With vdW-DF-cx, we obtain for NbHSe2 (P63/mmc) a density of 6.25 g/cm³ and an energy above competing phases of -54 meV/atom.